{"formula": "gaseous BMe2(NH2)", "case": "name: aminodimethylborane", "xc": "ωB97X-D3(BJ)", "zero-point energy correction [eV]": 2.870}
{"formula": "gaseous LaCl2(SH)⁺", "case": "doublet, cation of: dichloro(sulfanyl)lanthanum", "xc": "ωB97X-D3(BJ)", "zero-point energy correction [eV]": 0.292, "lowest harmonic vibrational frequency [cm^-1]": 44, "ω_max (harmonic) [cm^-1]": 2717}
{"formula": "gaseous SiCl2(NCO)", "case": "name: dichloro(isocyanato)silicon", "xc": "ωB97X-D3(BJ)", "zero-point energy correction [eV]": 0.478, "ω_max (harmonic) [cm^-1]": 2388}
{"formula": "gaseous AlH2(OMe)⁻", "case": "doublet, anion of: dihydrido(methoxo)aluminium", "xc": "ωB97X-D3(BJ)", "zero-point energy correction [eV]": 1.444, "lowest harmonic vibrational frequency [cm^-1]": 85, "ω_max (harmonic) [cm^-1]": 2990}
{"formula": "gaseous WO2F2⁻", "case": "doublet, anion of: difluorodioxotungsten", "xc": "ωB97X-D3(BJ)", "zero-point energy correction [eV]": 0.258, "lowest harmonic vibrational frequency [cm^-1]": 95, "ω_max (harmonic) [cm^-1]": 1007}
{"formula": "gaseous PbMe2", "case": "name: dimethyllead", "xc": "ωB97X-D3(BJ)", "zero-point energy correction [eV]": 1.897}
{"formula": "gaseous PMe3", "case": "name: trimethylphosphine", "xc": "ωB97X-D3(BJ)", "zero-point energy correction [eV]": 3.090}
{"formula": "gaseous C5Me5H", "case": "name: pentamethylcyclopentadiene", "xc": "ωB97X-D3(BJ)", "zero-point energy correction [eV]": 6.367}
{"formula": "gaseous ZnEtCl", "case": "name: chloro(ethyl)zinc", "xc": "ωB97X-D3(BJ)", "zero-point energy correction [eV]": 1.806}
{"formula": "gaseous SiOF(OH)⁺", "case": "doublet, cation of: fluoro(hydroxo)oxosilicon", "xc": "ωB97X-D3(BJ)", "zero-point energy correction [eV]": 0.546, "lowest harmonic vibrational frequency [cm^-1]": 263, "ω_max (harmonic) [cm^-1]": 3826}
{"formula": "gaseous Co2(CO)8⁻", "case": "doublet, rearranged, anion of: dicobalt octacarbonyl", "xc": "ωB97X-D3(BJ)", "zero-point energy correction [eV]": 1.766}
{"formula": "gaseous PbOF⁻", "case": "singlet, anion of: fluorooxolead", "xc": "ωB97X-D3(BJ)", "zero-point energy correction [eV]": 0.080}